DFT results

Experimentally, GeS2 (phase not stated) has a density of 2.9 g/cm³. tetragonal GeS2 (I-42d) was studied in HSEsol, where its calculated lowest direct bandgap equals 3.88 eV, its density ρ equals 3.24 g/cc and its signed distance to the hull of all other phases (positive above) equals 13 meV per atom.